Computed values

crystal & space group & system & theory & remark & result \\
\hline
4H-SiC & - & (V$_{C}$–F$_{C}$) defect complex, on the hexagonal site of C and the quasi-cubic site of C, net spin 0 μB at charge +1 and 1 μB at charge 0, in a metastable form at charge 0 & r2SCAN meta-GGA & it has rearranged away from the named sites; from an extrapolated curve; such barriers missed their lab check, and real ones can be far lower & classical capture barrier from the configuration-coordinate curves (electron capture at charge +1) 0.04 eV \\
HfZrO4 & Pc & S on O's site, on the O site with 2 Hf + 1 Zr neighbours at a mean 2.11 Å, net spin 1 μB at charge +3 and 0 μB at charge +2, in a metastable form at charge +3 & DD-r2SCAN & one charge is never the lowest (negative U); from an extrapolated curve; such barriers missed their lab check, and real ones can be far lower & classical capture barrier from the configuration-coordinate curves (electron capture at charge +3) 2.45 eV \\
c-In$_2$O$_3$ & - & (V$_{O}$–Ti$_{In}$) defect complex, on the In site with 6 O neighbours at a mean 2.19 Å, net spin 1 μB at charge +2 and 0 μB at charge +1, in a metastable form at charge +1 & DD-r2SCAN & a lower state was found; one charge is never the lowest (negative U); the pair isn't bound at some charges; from an extrapolated curve; such barriers missed their lab check, and real ones can be far lower & classical capture barrier from the configuration-coordinate curves (electron capture at charge +2) 0.00 eV; Marcus capture barrier (electron capture at charge +2) 0.01 eV \\
β-Ga2O3 & C2/m & C on O's site next to a vacancy of O, on the O site with 3 Ga neighbours at a mean 1.91 Å and the O site with 4 Ga neighbours at a mean 2.01 Å, net spin 0 μB at charge +2 and 1 μB at charge +1, in a metastable form at charge +2 & HSE06 hybrid DFT & one charge is never the lowest (negative U); such barriers missed their lab check, and real ones can be far lower & classical capture barrier from the configuration-coordinate curves (electron capture at charge +2) 0.59 eV; Marcus capture barrier (electron capture at charge +2) 0.58 eV \\
hexagonal GaN & - & (Mg$_{Ga}$–Li$_{Ga}$) defect complex, net spin 2 μB at charge +1 and 1 μB at charge 0 & HISS & the same atoms are lower as another defect; such barriers missed their lab check, and real ones can be far lower & classical capture barrier from the configuration-coordinate curves (electron capture at charge +1) 0.94 eV; Marcus capture barrier (electron capture at charge +1) 0.90 eV; classical capture barrier from the configuration-coordinate curves (hole capture at charge 0) 0.01 eV; Marcus capture barrier (hole capture at charge 0) 0.01 eV \\
wurtzite AlN & P63mc & Zn on Al's site next to interstitial H, net spin 1 μB at charge +1 and 0 μB at charge 0 & HISS & such barriers missed their lab check, and real ones can be far lower & classical capture barrier from the configuration-coordinate curves (hole capture at charge 0) 0.04 eV; Marcus capture barrier (hole capture at charge 0) 0.05 eV \\
monoclinic HfO2 & P21/c & Ca on Hf's site next to interstitial F, net spin 1 μB at charge -2 and 0 μB at charge -3, in a metastable form at charge -2 & HISS & one charge is never the lowest (negative U); the host also self-traps holes; from an extrapolated curve; such barriers missed their lab check, and real ones can be far lower & classical capture barrier from the configuration-coordinate curves (hole capture at charge -3) 0.10 eV \\
beta-Si$_3$N$_4$ & P6$_3$/m & (H$_{i}$–Ti$_{Si}$) defect complex, net spin 1 μB at charge -2 and 0 μB at charge -3, in a metastable form at charge -2 & r2SCAN meta-GGA & the pair isn't bound at some charges; such barriers missed their lab check, and real ones can be far lower & classical capture barrier from the configuration-coordinate curves (electron capture at charge -2) 0.14 eV; Marcus capture barrier (electron capture at charge -2) 0.14 eV; Marcus capture barrier (hole capture at charge -3) 2.38 eV \\
zinc-blende GaP & F-43m & Ni on Ga's site, net spin 2 μB at charge -1 and 1 μB at charge -2 & r2SCAN meta-GGA & from an extrapolated curve; such barriers missed their lab check, and real ones can be far lower & classical capture barrier from the configuration-coordinate curves (electron capture at charge -1) 0.27 eV; classical capture barrier from the configuration-coordinate curves (hole capture at charge -2) 2.14 eV \\
InGaZnO$_4$ & P2/m & (H$_{i}$–V$_{In}$) defect complex, with its cations ordered, on the In site with 6 O neighbours at a mean 2.19 Å, net spin 1 μB at charge +1 and 0 μB at charge 0 & DD-r2SCAN & one charge is never the lowest (negative U); from an extrapolated curve; such barriers missed their lab check, and real ones can be far lower & classical capture barrier from the configuration-coordinate curves (hole capture at charge 0) 0.05 eV \\
sapphire (Al$_2$O$_3$) & - & Tc$_{Al}$, net spin 2 μB at charge +2 and 3 μB at charge +1 & DD-r2SCAN & such barriers missed their lab check, and real ones can be far lower & classical capture barrier from the configuration-coordinate curves (hole capture at charge +1) 0.07 eV; Marcus capture barrier (hole capture at charge +1) 0.04 eV \\